DFT results

Calculations on O_i-Ta_Zr in m-zirconium(IV) oxide with hybrid DFT (HSE06) (remark: Ta_Zr–O_i(+1) is lower with its parts further apart) yield a net spin moment (charge +1) of 0 μB.
With hybrid DFT (HSE06), we obtain for Vac_Ga-Be_Ga in β-gallium sesquioxide in C2/m, monoclinic (remark: Be_Ga–v_Ga(-4) may not be converged; Be_Ga–v_Ga can rearrange into a lower defect) a net spin moment (charge -4) of 0 μB.
With hybrid DFT (HSE06), we obtain for N_i-As_N in GaN (gallium mononitride) a net spin moment (charge +1) of 0 μB and a net spin moment (charge 0) of 1 μB.
With hybrid DFT (HSE06), we obtain for Si_In-C_P in InP (indium monophosphide) a net spin moment (charge 0) of 0 μB.
With hybrid DFT (HSE06), we obtain for C on Si's site in 3C-SiC in F-43m a net spin moment (charge 0) of 0 μB.
Calculations on Vac_As-Zn_Ga in GaAs (gallium monoarsenide) with hybrid DFT (HSE06) (remark: the host may rearrange around Zn_Ga–v_As(-2)) yield a net spin moment (charge -2) of 0 μB.
Calculations on Vac_O-P_Si in zircon-type ZrSiO4 with hybrid DFT (HSE06) (remark: another spin is within 0.1 eV) yield a net spin moment (charge -1) of 0 μB.
With hybrid DFT (HSE06), we obtain for F on O's site next to Zr on Hf's site in monoclinic HfO2 in P21/c a net spin moment (charge +1) of 0 μB, a net spin moment (charge 0) of 1 μB and a net spin moment (charge -1) of 0 μB.